Simulation summary

La2NiCu (space group Amm2) / OFR2 (remark: doubtful: it includes the strain energy of another functional's geometry) / energy per atom referenced to the P21/m structure: 7.39 meV per atom